DFT results

formula  space group  system  functional  remark  result
orthorhombic As1 Sb1 Sr3(100) slab  Pmmn  film 7.1 angstroms in thickness  HSE06  -  surface energy σ 0.75 J m⁻²
triclinic As4 S4 Si1 Sn3  P1  -  HSE06+D3  doubtful: the cell and its end members may not have kept one structure  ΔE_mix vs. P-1 SiAsS and P-1 SnAsS 6.905 meV atom⁻¹
triclinic Be1 Ge2 Mg1 P3 Sb1  P1  -  r2SCAN-L  -  hole effective mass mh* harmonically averaged over directions 0.276 m0
Y3AlS  R-3m  -  r²SCAN  -  electronic DOS in a window of about ±0.4 eV centered on the Fermi energy 0.564 states/eV per atom
tetragonal Al2 Au1 Sc3(110) slab  P4/mmm  film 7.2 angstroms in thickness  r²SCAN  -  electronic DOS in a window of about ±0.2 eV centered on the Fermi energy 0.851 states/eV per atom
B2 PdCu  Pm-3m  Mo substituting for Cu, 1 in 16  MACE-MPA-0 (machine-learned potential)  -  substitutional energy 0.41 eV
monoclinic Co2 Ge3 Ni6 Si1  Pm  neutral silicon antisite on the cobalt site (next to 3 Ge, 8 Ni and 2 Si), supercell size: 24 atoms  LDA  -  electronic DOS in a window of about ±0.4 eV centered on the Fermi energy 0.489 states/eV per atom
hexagonal Ga3 Ge2 Ru1 Y3(10-10) slab  P-62m  film 6.0 angstroms in thickness  PET-OMAD-S (machine-learned potential)  -  surface energy σ 1.24 J m⁻²
monoclinic Mo2 S1 Se2 Te1  Cm  -  rVV10  -  formation enthalpy -0.57 eV atom⁻¹
rhombohedral C3 Mo4  R3m  neutral vacancy on the molybdenum sublattice (site 1 of 4), Mo-rich limit, 28-atom supercell  HSE06  doubtful: it includes the strain energy of another functional's geometry  E_form 2.85 eV
trigonal Mo2 S5 Se3 Ta2  P3m1  neutral sulfur antisite on the selenium site (site 2 of 3), supercell size: 48 atoms  r2SCAN+SOC  doubtful: the cells may differ in a second way, such as a distortion that only some of them made, so their differences needn't come from the stated change  electronic DOS in a window of about ±0.4 eV centered on the Fermi energy 0.323 states/eV per atom
In4AlN3P2  R3m  (11-20) surface, 5.5 Å film  HSE06  -  calculated E_gap 1.21 eV
orthorhombic Ag4 Al5 Ca2  Fmmm  -  r²SCAN  -  electronic DOS in a window of about ±0.4 eV centered on the Fermi energy 0.297 states/eV per atom
Te3 Zr1  -  sheet  LDA  -  calculated HOMO-LUMO energy gap ΔEHL 0.000 eV
trigonal Ba2 Mg6 Sn3  P31m  cadmium incorporated on the magnesium sublattice (7-fold site), 1 out of 18  HSE06  -  electronic DOS in a window of about ±0.4 eV centered on the Fermi energy 0.296 states/eV per atom
LaAgInGa  F-43m  (110) surface, 5.0 Å film  MS-B86bl  doubtful: it includes the strain energy of another functional's geometry  surface energy σ 0.73 J m⁻²
rhombohedral Al1 Ga7 Sb8  R3m  neutral vacancy on the antimony sublattice (site 7 of 8), supercell size: 48 atoms  HSE06  -  calculated HOMO-LUMO energy gap ΔEHL 0.000 eV
Cu2CdGeSe4  Pc  Al substituting for Cd, 1 in 4  SevenNet-l3i5 (machine-learned potential)  -  substitutional energy -0.58 eV
trigonal Co4 Ge2 Ru3 Si2  P3m1  platinum incorporated on the ruthenium sublattice (7-fold site), 1 out of 9  r²SCAN  doubtful  net magnetic moment of the simulation cell (spin only) 15.46 μ_B
MgCd2Zn2Se5  R3m  neutral Se vacancy (next to 1 Cd and 3 Mg), 40-atom cell, from the pure elements  LDA  doubtful: it includes the strain energy of another functional's geometry  E_form 3.45 eV
cubic Hf3N4  I-43d  Mn substituting for Hf, 1 in 12  optB88-vdW  doubtful: the moment doesn't fit the electron count, so bands are partly filled on this k-mesh  net magnetic moment of the simulation cell (spin only) 3.392 μ_B; maximum local spin moment 3.225 μ_B
Ba6Os2N6O  R-3  -  PBEsol  -  lattice parameter along the a axis 7.992 angstrom; lattice parameter c 16.93 angstrom
hexagonal Ba1 Ga3 Hg2  P6/mmm  -  PBEsol  -  calculated E_gap 0.00 eV
monoclinic Al3 Cd2 In1 O8  Cm  silver incorporated on the cadmium sublattice (site 2 of 2), 1 out of 4  WC  -  net magnetic moment of the simulation cell (spin only) 1 μ_B; maximum local spin moment 0.285 μ_B